Simulation summary

formula & case & theory & remark & bond length O-C [Å] & bond length O-Si (to the surface) [Å] & height above the adsorbate-free surface's top heavy atom [Å] \\
\hline
amorphous SiO$_{2}$ with 4.1 OH groups/nm² & O atom (in C2F3O2; bonded to C, and to Si of the surface) of the adsorbed product of the step OH* + CF3COOH → O2CCF3* + H2O, coverage = 0.69/nm2 & r2SCAN+rVV10 & one small patch, and a learned potential made the glass; the surface is metastable, as it has a lower form; the product may have lower forms & 1.32 & 1.67 & -0.5 \\